According to ωB97M-V//ωB97X-D3(BJ), the gas-phase reaction SiCl2I2⁻ → SiCl2I + I⁻ (remark: not checked against measurements) has a dissociation energy D_0 of 1.57 eV.
According to transition-state theory on ωB97M-V//PBE0-D3(BJ), the gas-phase reaction ZrCl3(OEt) → ZrHCl3 + MeCHO (remark: not checked against measurements; the saddle lies below the separated products) has a log10 of the high-pressure-limit unimolecular rate constant k∞ in s⁻¹ at 200 °C of -11.0, a log10 of the high-pressure-limit unimolecular rate constant k∞ in s⁻¹ at 300 °C of -6.0 and a log10 of the high-pressure-limit unimolecular rate constant k∞ in s⁻¹ at 400 °C of -3.0.
At the PBEsol on rescaled r²SCAN geometries level, an unsupported 0.67-nm-thick nanosheet with (110) faces, made of cubic Mo (space group Im-3m) (3 atomic planes, ordered array of 7.1 Cl adatoms per nm² on the upper surface, at 300 K, current flow in the [001] direction) (remark: not checked against measurements; the adsorbed atoms are so close that they probably repel and overlap) shows a ballistic conductance per unit width G/W of 9.39 G₀/nm, a conductance per unit cross-section in the ballistic limit of 1.10 ×10¹⁵ S/m², a ballistic G/A as a fraction of the bulk value of 0.835, a ratio of electrical conductivity to that of the bulk for a common constant relaxation time of 0.512 and a ballistic conductance relative to the clean film along the same crystal direction of 0.707.
At the rev-vdW-DF2 level, the band of the antisymmetric deformation of CH3 bonded to C (mixed with the scissor of CH2 bonded to C and N; antisymmetric deformation of CH3 bonded to N; 6 modes per cell) at the reacting site after the step O-H* + Hf(NEtMe)4 → O-Hf(NEtMe)3* + HNEtMe on amorphous SiO2 slab bearing 4.1 OH per square nanometer of surface (1.5 nm² surface cell) (remark: such values missed their lab check in r2SCAN+rVV10; one small patch, and a learned potential made the glass; the product may have lower forms) shows an intensity-weighted harmonic frequency ΣI_iω_i/ΣI_i of 1437 cm-1.